Computed values

VIr3 (Pm-3m), Ta substituting for V, 1 in 8 | HSE12 | density of states N(E) averaged over approximately EF ± 0.4 eV 0.293 states/eV per atom
Ca2Cu4Zn3Al (P-4m2), neutral Cu antisite on the Zn site (5-fold site), periodic cell with 30 atoms | HISS | density of states N(E) averaged over approximately EF ± 0.4 eV 0.334 states/eV per atom
MgPd2Cu (I4/mmm) | DFT-r2SCAN | density of states N(E) averaged over approximately EF ± 0.4 eV 0.229 states/eV per atom
cubic Nb3Sn | r²SCAN+rVV10 | density of states N(E) averaged over approximately EF ± 0.4 eV 1.116 states/eV per atom